First-principles data

Calculations on CaSnCl4 (C2/m, no. 12) with r²SCAN+rVV10 (remark: doubtful) yield a hole conductivity effective mass (directional harmonic mean) of 1.100 m_0. With rev-vdW-DF2, we obtain for HfCrN (P4/nmm, no. 129) (+1% axial strain in the [001] direction) a mean density of states in a window of roughly ±0.2 eV centred on E_F of 0.520 states/eV per atom. With WC, we obtain for PtAuF4 (C2/m, no. 12) a mean density of states in a window of roughly ±0.2 eV centred on E_F of 0.864 states/eV per atom. With PET-OMAD-S (machine-learned potential), we obtain for Rh2Pt5 (C2/m, no. 12) a Voigt–Reuss–Hill shear modulus of 91.20 GPa, a modulus of elasticity (Hill average) of 245.9 GPa, a polycrystalline Poisson's ratio ν (Hill average) of 0.348, a longitudinal wave velocity of the polycrystalline aggregate of 4.510 km s⁻¹, a polycrystalline shear wave velocity of 2.177 km s⁻¹ and a Debye temperature from elastic wave velocities of 298.3 K. With TM, we obtain for MoMnRuZn (F-43m) (on the lattice of MoMnFeZn) a mean density of states in a window of roughly ±0.2 eV centred on E_F of 0.741 states/eV per atom, a mean magnitude of the group velocity on the Fermi surface of 2.487 10⁵ m/s, a spin polarisation of the electronic states near the Fermi level of -77.98 % and a highest spin moment of any atom of 0.975 μB. Calculations on HgGaF5 (Immm) with HLE17 yield an electron band mass of 0.51 m_0. Calculations on NpAu2Sn2 (I4/mmm) with HSE06 hybrid DFT (remark: not the ground state) yield a mean density of states in a window of roughly ±0.2 eV centred on E_F of 0.765 states/eV per atom, a spin polarisation of the electronic states near the Fermi level of 73.36 % and a highest spin moment of any atom of 4.107 μB. With DFT-LDA, we obtain for GaScO3 (R3m, no. 160) a V/N of 11.2 Å³/atom. With PET-OMAD-S (machine-learned potential), we obtain for V2MoSi5C8 (R3m) a formation enthalpy of 0.04 eV per atom. Calculations on wolframite-type manganese molybdate (P2/c, no. 13) with GGA-PBEsol (remark: not the ground state) yield a formation enthalpy of -1.91 eV per atom. Experiment gives MnMoO4 (C2/m) a formation enthalpy of -284.8 kcal/mol (298 K, solution calorimetry). With GGA-PBEsol, we obtain for Pt8Li (I4/mmm) a mean density of states in a window of roughly ±0.2 eV centred on E_F of 1.002 states/eV per atom, a Voigt–Reuss–Hill shear modulus of 100.7 GPa, a modulus of elasticity (Hill average) of 266.9 GPa, a C11 of 405.6 GPa, a C12 of 152.7 GPa and a C13 of 206.4 GPa. Calculations on Sc6Ru4CuAu (I4/mmm, no. 139) with r2SCAN meta-GGA yield a calculated E_g of 0.00 eV.